[DFT (r2SCAN)] K₂Pt(CN)₄I₂ (P2₁/c): ⟨V_Bader⟩(K) = 21.7 Å3, ⟨V_Bader⟩(Pt) = 15.7 Å3, ⟨V_Bader⟩(C) = 10.4 Å3, ⟨V_Bader⟩(N) = 22.6 Å3, ⟨V_Bader⟩(I) = 47.7 Å3